DFT results

Q: What does ωB97M-V//ωB97X-D3(BJ) give for gaseous Ge(SiMe3)Cl3 (name: trichloro(trimethylsilyl)germane)?
A: The RMS radius of the orbital vacated by vertical ionization is 2.4 Å.

Task: estimate the ωB97M-V//ωB97X-D3(BJ) result for gaseous AlMe2 (name: dimethylaluminium).
Answer: RMS radius of the orbital vacated by vertical ionization 1.9 Å

Task: estimate the ωB97M-V//ωB97X-D3(BJ) result for gaseous SiMe(NH2)2 (name: diamido(methyl)silicon).
Answer: RMS radius of the orbital vacated by vertical ionization 1.8 Å

Q: What does ωB97M-V//ωB97X-D3(BJ) give for gaseous SiMe(CF3) (name: methyl(trifluoromethyl)silicon)?
A: The RMS radius of the orbital vacated by vertical ionization is 1.7 Å.

Q: What does ωB97M-V//ωB97X-D3(BJ) give for gaseous GeMe2F (name: fluorodimethylgermanium)?
A: The RMS radius of the orbital vacated by vertical ionization is 1.7 Å.

Task: estimate the ωB97M-V//ωB97X-D3(BJ) result for gaseous Al(NMe2)2 (name: bis(dimethylamido)aluminium).
Answer: RMS radius of the orbital vacated by vertical ionization 1.8 Å

Q: What does ωB97M-V//ωB97X-D3(BJ) give for gaseous AlMeEt (name: ethyl(methyl)aluminium)?
A: The RMS radius of the orbital vacated by vertical ionization is 1.9 Å.

Task: estimate the ωB97M-V//ωB97X-D3(BJ) result for gaseous RuI(CO)4 (name: tetracarbonyliodoruthenium).
Answer: RMS radius of the orbital vacated by vertical ionization 2.0 Å

Task: estimate the ωB97M-V//ωB97X-D3(BJ) result for gaseous BMe(OtBu) (name: (tert-butoxo)(methyl)boron).
Answer: RMS radius of the orbital vacated by vertical ionization 1.6 Å

Task: estimate the ωB97M-V//ωB97X-D3(BJ) result for gaseous Si(NMe2)(OMe)2 (name: (dimethylamido)dimethoxosilicon).
Answer: RMS radius of the orbital vacated by vertical ionization 1.8 Å

Task: estimate the ωB97M-V//ωB97X-D3(BJ) result for gaseous Ir(CO)3(NO) (name: tricarbonyl(nitrosyl)iridium).
Answer: RMS radius of the orbital vacated by vertical ionization 1.9 Å

Q: What does ωB97M-V//ωB97X-D3(BJ) give for gaseous BH2(CF3) (name: (trifluoromethyl)borane)?
A: The RMS radius of the orbital vacated by vertical ionization is 1.6 Å.

Q: What does ωB97M-V//ωB97X-D3(BJ) give for gaseous Mg(CF3)Cl (name: chloro(trifluoromethyl)magnesium)?
A: The RMS radius of the orbital vacated by vertical ionization is 1.8 Å.

Q: What does ωB97M-V//ωB97X-D3(BJ) give for gaseous AlMe2(SiCl3) (name: dimethyl(trichlorosilyl)aluminium)?
A: The RMS radius of the orbital vacated by vertical ionization is 2.3 Å.

Q: What does ωB97M-V//ωB97X-D3(BJ) give for gaseous SiFClI (name: chlorofluoroiodosilyl radical)?
A: The RMS radius of the orbital vacated by vertical ionization is 2.0 Å.

Task: estimate the ωB97M-V//ωB97X-D3(BJ) result for gaseous Hf(vinyl)(OMe)3 (name: trimethoxo(vinyl)hafnium).
Answer: RMS radius of the orbital vacated by vertical ionization 1.6 Å